First-principles data

crystal & symmetry & system & method & remark & result \\
\hline
LaFBrI & R3m, No. 160 & chlorine incorporated on the iodine sublattice (ClI), 1-in-7 replacement & r²SCAN+D4 & - & substitution energy E$_{sub}$ -0.95 eV \\
Hf2ZrPd9 & P4/mmm & neutral Zr-on-Hf antisite, 24-atom cell & r2SCAN meta-GGA & doubtful: the average over energy may be far from the value at the Fermi level itself, and can even change the other way & average DOS within approximately ±0.4 eV of the Fermi level 0.608 states/eV per atom \\